[transition-state theory on rev-vdW-DF2//r2SCAN+rVV10] a-HfO2 (6.7 OH/nm²), tetrakis(dimethylamido)hafnium adsorbed on a full inhibitor layer of hexanethiol (bound by HexSH + OH* → C6H13S* + H2O; 4.2 per nm²), less one molecule per cell,, 1.19 nm² slab cell, gas phase at 10 Pa (remark: not checked against measurements; one patch of a glass that a learned potential made; the reference layer relaxed to a lower form; with estimated vibrations): log10 of the fractional coverage of physisorbed or chemisorbed intact molecules in equilibrium with the gas at 250 °C, not counting reactions = -9.4
[transition-state theory on rev-vdW-DF2//r2SCAN+rVV10] amorphous SiO2 with 4.1 OH per nm², Mo(CO)6 adsorbed on a full inhibitor layer of butylphosphonic acid (bound by BuPO3H2 + OH* → PC4H10O3* + H2O; 3.4 per nm²), less one molecule per cell,, 1.45 nm² cell, gas at 10 Pa (remark: not checked against measurements; one patch of a glass that a learned potential made; the slab has a lower form; with estimated vibrations): log10 of the fractional coverage of physisorbed or chemisorbed intact molecules in equilibrium with the gas at 250 °C, not counting reactions = -6.0
[transition-state theory on r2SCAN+rVV10] clean, unfunctionalized surface of amorphous Al2O3, tetrakis(ethylmethylamido)hafnium adsorbed, 1.11 nm² slab cell, gas phase at 10 Pa (remark: crowded by its periodic images; includes a rearrangement of the surface; one patch of a glass that a learned potential made): log10 of the fractional coverage of physisorbed or chemisorbed intact molecules in equilibrium with the gas at 250 °C, not counting reactions = 0.0
[transition-state theory on optB88-vdW//r2SCAN+rVV10] a-Si3N4 slab terminated by NH2 (4.3 nm⁻²) and NH (4.3 nm⁻²), dicarbonyl(methylcyclopentadienyl)(nitrosyl)molybdenum adsorbed, 1.16 nm² slab cell, gas phase at 10 Pa (remark: not checked against measurements; one patch of a glass that a learned potential made; the slab has a lower form): log10 of the fractional coverage of physisorbed or chemisorbed intact molecules in equilibrium with the gas at 250 °C, not counting reactions = -5.4
[transition-state theory on r2SCAN+rVV10] pristine W(110), Mo(CO)6 adsorbed on a full inhibitor layer of benzaldehyde (bound by benzaldehyde → C7H5O* + ½ H2; 2.0 per nm²), less one molecule per cell,, 1.48 nm² slab cell, gas phase at 10 Pa (remark: not checked against measurements; the adsorbed molecule has taken so much charge that it has all but reacted; with estimated vibrations): log10 of the fractional coverage of physisorbed or chemisorbed intact molecules in equilibrium with the gas at 250 °C, not counting reactions = 0.0
[transition-state theory on r2SCAN+rVV10] pristine (100) surface of TiN, (2,4-dimethylpentadienyl)(ethylcyclopentadienyl)ruthenium adsorbed on a full inhibitor layer of acetylacetone (enol) (bound by Hacac → C5H7O2* + ½ H2; 3.4 per nm²), 1.78 nm² slab cell, gas phase at 10 Pa (remark: not checked against measurements; its electronic state is in doubt; with estimated vibrations): log10 of the fractional coverage of physisorbed or chemisorbed intact molecules in equilibrium with the gas at 250 °C, not counting reactions = -10.0
[transition-state theory on rev-vdW-DF2//r2SCAN+rVV10] pristine Cu(111), tetrakis(dimethylamido)hafnium adsorbed on a full inhibitor layer of acetic acid (bound by AcOH → C2H3O2* + ½ H2; 6.7 per nm²), 1.48 nm² slab cell, gas phase at 10 Pa (remark: not checked against measurements; with estimated vibrations): log10 of the fractional coverage of physisorbed or chemisorbed intact molecules in equilibrium with the gas at 250 °C, not counting reactions = -11.6
[transition-state theory on optB88-vdW//r2SCAN+rVV10] pristine Ru(0001), bis(ethylcyclopentadienyl)ruthenium adsorbed on a full inhibitor layer of 1,3-dimethylimidazol-2-ylidene (bound by IMe → C5H7N2* + ½ H2; 3.8 per nm²), less one molecule per cell,, 1.57 nm² slab cell, gas phase at 10 Pa (remark: not checked against measurements; with estimated vibrations): log10 of the fractional coverage of physisorbed or chemisorbed intact molecules in equilibrium with the gas at 250 °C, not counting reactions = -3.7
[transition-state theory on rev-vdW-DF2//r2SCAN+rVV10] pristine Mo(110), MoO2Cl2 adsorbed on a full inhibitor layer of isopropanol (bound by iPrOH → C3H7O* + ½ H2; 3.9 per nm²), less one molecule per cell,, 1.54 nm² slab cell, gas phase at 10 Pa (remark: not checked against measurements; the inhibitors move aside, over an unknown barrier; with estimated vibrations): log10 of the fractional coverage of physisorbed or chemisorbed intact molecules in equilibrium with the gas at 400 °C, not counting reactions = 0.0
[transition-state theory on optB88-vdW//r2SCAN+rVV10] a-TiO2 (4.1 OH/nm²), MoO2Cl2 adsorbed on a full inhibitor layer of butanethiol (bound by BuSH + OH* → C4H9S* + H2O; 2.7 per nm²), 1.46 nm² slab cell, gas phase at 10 Pa (remark: not checked against measurements; one patch of a glass that a learned potential made; with estimated vibrations): log10 of the fractional coverage of physisorbed or chemisorbed intact molecules in equilibrium with the gas at 400 °C, not counting reactions = -4.0